Calculated properties

Formula	Space group	System	Method	Remark	Result	expt.
Sr2Pt2In	C2/c	r2SCAN structure, axes b < c < a	LAK	-	average Fermi velocity 4.51 ×10⁵ m/s	-
the reaction MoCl4* → MoCl3* + Cl* on Mo(110) precovered with 10.7 NH per nm²	-	1.12 nm² cell	r²SCAN+rVV10//rev-vdW-DF2	the same calculation in rev-vdW-DF2 missed its lab check on clean surfaces' barriers	transition-state energy referenced to the vapour-phase reactant -3.08 eV; transition-state energy relative to that on the clean surface, both referenced to the gas phase 2.65 eV	-
interstitial B at the coincidence interface of Si-terminated NiSi2(111) with Ti-terminated TiN(111)	-	one solute atom per 0.88 nm², matched at 7:12 surface cells, rotated by 10.9°, TiN strained by -2.8% and -2.8%	RPBE	the same calculation in r2SCAN missed its lab check; an idealized interface, with no sites tried inside the TiN; the conductor would break within itself first; a host atom has crossed to the other face	Δ(2γ_int) per solute atom in the Rice-Wang model, solute on the NiSi$_{2}$ fracture surface (negative = embrittling) 0.33 eV	-
the reaction RuH2(PF3)2* → RuH(PF3)2* + H* on Ru(0001)	-	-	optB88-vdW//rev-vdW-DF2	this method puts whole depositions too far uphill; a ligand is bound by another atom than usual; a bond is so stretched that an adsorbate may be little more than its pieces	reaction energy at infinite separation of the adsorbed species -0.01 eV	-
a-InGaZnO (In:Ga:Zn = 1:3:2)	-	O atom (bonded to 2 Ga and 1 Zn; 3.16 Å from the defect) at interstitial H (charge +1; as a hydroxyl; nearest metals Zn at 2.4 Å, In at 2.5 Å, In at 2.8 Å, Ga at 2.9 Å and Zn at 2.9 Å)	HSE06 on r²SCAN geometries	such values missed their lab check; a learned potential made the glass	¹⁷O C_Q 4.60 MHz	-
aqueous conversion of [Ge(OH)2(H2O)] (trigonal pyramidal, singlet) to [Ge(OH)2] (bent, singlet)	-	water in the balanced reaction taken as liquid	LC-ωPBE-D3(BJ)/SMD//B3LYP-D4 with no outer waters	not checked against measurements	ΔG°(25 °C) 2.1 kJ/mol	-
P_In near the Al$_{2}$O$_{3}$/In-terminated InP(001) interface	-	0.9 Å into the InP from interface 1, the upper cation-terminated (001) face of InP against Al2O3, at a site bonded to 3 O + 2 P	HSE06	one site in one model; this method missed its lab check	thermodynamic charge-state transition energy (0/-1) from the valence band top of InP 1.09 eV; (0/-1) charge transition level below the CBM of InP 0.23 eV; (0/-1) charge transition level above the VBM of amorphous Al$_{2}$O$_{3}$ 2.82 eV; trap depth below the conduction band of amorphous Al$_{2}$O$_{3}$, 0/-1 transition 2.62 eV	-
monoclinic P21/c Hf$_{0.5}$Zr$_{0.5}$O$_{2}$ co-doped with Sc (3.12%) and Ta (3.12%) on the cation sublattice	-	cell and ions relaxed to zero stress, single Hf$_{15}$Zr$_{15}$ScTaO$_{64}$ SQS cell	LDA	not checked against measurements	shortest pseudocubic lattice parameter 5.060 Å; b$_{pc}$ (a$_{pc}$ ≤ b$_{pc}$ ≤ c$_{pc}$) 5.154 Å; longest pseudocubic axis 5.221 Å	-
cubic titanium nitride	Fm$\bar{3}$m, #225	(332) facet, unreconstructed stepped surface with N-terminated (111) terraces, edge termination favoured by PBEsol at midpoint chemical potentials, minimum coordination number 3 (on N), N-deficient by 0.67 atoms per period vs. bulk and terraces	PBEsol	not checked against measurements	E$_{vac}$ − E$_{F}$ 5.61 eV	TiN (Fm-3m): work function = 3.74 eV
monoclinic (P21/c) Hf0.5Zr0.5O2 with Al on 6.25% of the cation sites, compensating vacancies on 1.56% of the O sites and uncompensated vacancies on 1.56% of the O sites	-	stress-free, one quasi-random Hf15Zr15Al2O62 cell	r²SCAN+rVV10	-	ECN of Al 5.2; average length of bonds to Al 1.923 Å; ECN of Hf 6.6; average length of bonds to Hf 2.122 Å; ECN of Zr 6.4; average length of bonds to Zr 2.130 Å	-
dissociative electron attachment to gas-phase LaF$_{3}$ yielding LaF$_{2}$⁻ + F	-	-	ωB97M-V//ωB97X-D3(BJ)	not checked against measurements	thermochemical onset at 0 K 5.83 eV	-
orthorhombic Ru$_{2}$Si	Pnma, #62	-	rev-vdW-DF2	-	minimum Ru-Ru distance 2.703 Å; d$_{min}$(Ru-Si) 2.451 Å; minimum Si-Si distance 3.265 Å	-
corundum-type gallium oxide	-	Sn-on-Ga substitution, μ$_{i}$ = μ$_{i}$(pure element) for every species	rev-vdW-DF2 with HSE06 band edges	not checked against measurements	formation energy with the Fermi level at midgap 0.52 eV; ground-state defect charge for E$_{F}$ − E$_{V}$ = E$_{g}$/2 1 e	-
H-covered 3C-SiC(001)-2×1	-	band of the Si-H stretch of SiH bonded to two C and Si (2 modes per cell) at the reacting site before the step CH3(g) + H* → CH4(g) (at a surface Si atom), 1.5 nm² per periodic cell	rev-vdW-DF2	not checked against measurements	absolute IR intensity A per cell (E-field perpendicular to the surface) 23 km/mol	-
dissociative electron capture by gaseous WOI$_{2}$ to give WOI + I⁻	-	-	PBE0-D3(BJ)//ωB97X-D3(BJ)	not checked against measurements	thermochemical onset at 0 K 0.42 eV	-
a 3-layer stack of WSe2 in AbA BcB CbC stacking	-	sites lettered from the bottom, anions in capitals	optB86b-vdW	not checked against measurements	a (constrained to the monolayer lattice constant a$_{ML}$) 3.297 Å; areal binding energy per interlayer interface 25.05 meV/Å²; electrostatic potential jump from the vacuum below to the vacuum above -50.7 mV; P_2D (out of plane, positive upward) -0.449 pC/m	-
beta-silicon nitride	P6$_{3}$/m, #176	native N interstitial, net spin moment: 1 μB for charge +2, 0 μB for charge +1	DD-r²SCAN	-	(2+/+) charge transition level above the VBM 0.79 eV; (2+/+) charge transition level below the CBM 6.16 eV	-
WOI_ads on tungsten (110)	-	-	rev-vdW-DF2	this method missed its lab check	ΔE$_{ads}$ (negative for stable adsorption) -6.93 eV; ΔE$_{f}$ [W(s), HI(g), H$_{2}$O(g), H$_{2}$(g) reference] -2.83 eV	-
P(CH$_{3}$)$_{3}$ overlayer on Cu(111)	-	slab cell with a surface area of 0.9 nm²	rev-vdW-DF2	-	E$_{ads}$ per adsorbate at 1.1 nm⁻² (average, negative = bound) -1.46 eV; E$_{ads}$ per adsorbate at 2.2 nm⁻² (average, negative = bound) -1.31 eV; E$_{ads}$ per adsorbate at 3.3 nm⁻² (average, negative = bound) -1.08 eV	-
180° domain wall on (010) in polar orthorhombic (Pca21) HfO$_{2}$	-	locally Pbca wall with reversed tetragonal pattern and polar layers in register, biaxial strain +1% across the polar axis	LDA on r²SCAN+rVV10 geometries	not checked against measurements	domain wall energy -23.5 mJ/m²; barrier for the whole domain wall to move one step, with oxygen crossing the cation plane 252.3 mJ/m²	-
gaseous Si(OtBu)⁺	-	singlet, cation of: (tert-butoxo)silicon	ωB97X-D3(BJ)	-	charge on the Si atom from Hirshfeld population analysis (HPA) 0.79 e; sum of Hirshfeld atomic charges over the tert-butoxido ligand 0.21 e	-
Si vacancy near the heterointerface of Si$_{0.75}$Ge$_{0.25}$ coherently grown on Si(001)	-	3.4 Å into the Si from interface 1, at a site bonded to 4 Si, Fermi level at the VBM of Si0.75Ge0.25, against Si	HISS	one site in one model; not checked against measurements	E^f (q = +2) 4.74 eV; E^f (q = +1) 4.65 eV; E^f (q = -1) 5.46 eV; E^f (q = -2) 6.40 eV	-
one H2 molecule on free-standing monolayer h-BN with a single N vacancy	-	the relaxed defect's two sides differ, and one is called the upper	RPBE-D3(0) on r²SCAN+rVV10 geometries	r2SCAN+rVV10 missed its lab check on the few such cases measured; the molecule can also react with the sheet	adsorption energy (in its physisorption well on the upper side, negative if bound) -0.070 eV	-
one Ag atom on free-standing pristine monolayer h-BN, at 2% biaxial tension	-	-	RPBE on r²SCAN+rVV10 geometries	not checked against measurements	ΔE‡ for passage through the sheet, relative to the landing site 8.77 eV	-